Simulation summary

- surface reaction SiClN(C(CH3)(NCH(CH3)2))(CH(CH3)2)(ads) → SiN(C(CH3)(NCH(CH3)2))(CH(CH3)2)(ads) + Cl(ads) on CoSi2(110) with Co/Si termination: r2SCAN+rVV10//rev-vdW-DF2 (remark: the same calculation in rev-vdW-DF2 missed its lab check; an earlier saddle may be higher; no saddle was found on the path) energy of the proposed path's top above the adsorbed reactant 0.58 eV
- CH3OH* + Br* → CH3O* + HBr* on Mo(321) (6.3 Br/nm² precoverage), slab cell with a surface area of 1.11 nm²: optB88-vdW//rev-vdW-DF2 (remark: the same calculation in rev-vdW-DF2 missed its lab check on clean surfaces' barriers) activation barrier from the separately adsorbed reactants 0.74 eV, reverse activation barrier from the separately adsorbed products 0.12 eV
- α-quartz SiO2, complex of a hafnium-on-silicon substitution and potassium in an interstitial position, in the q = +1 charge state: r2SCAN meta-GGA (remark: such values missed their lab check) initial-state O 1s binding-energy shift from the perfect crystal (one atom 3.2 Å from the defect's centre) 0.31 eV, initial-state Si 2p binding-energy shift from the perfect crystal (one atom 3.7 Å from the defect's centre, the lower in value of 2 sorts there) 0.97 eV, initial-state Si 2p binding-energy shift from the perfect crystal (one atom 3.7 Å from the defect's centre, the higher in value of 2 sorts there) 1.07 eV, initial-state O 1s binding-energy shift from the perfect crystal (one atom 3.7 Å from the defect's centre) 0.29 eV, initial-state O 1s binding-energy shift from the perfect crystal (one atom 4.2 Å from the defect's centre) 0.93 eV, initial-state Si 2p binding-energy shift from the perfect crystal (one atom 4.3 Å from the defect's centre) 1.01 eV
- O interstitial in amorphous Ga-Zn-O (Ga:Zn = 2:1), mean value over the sites: HSE06 (relaxed in HSE06) (remark: a learned potential made the glass; not checked against measurements; it may sooner change its charge at most sites; a lower hop is often missed) lowest single-hop barrier (charge 0, the O-O bond passes to another pair of O) 1.39 eV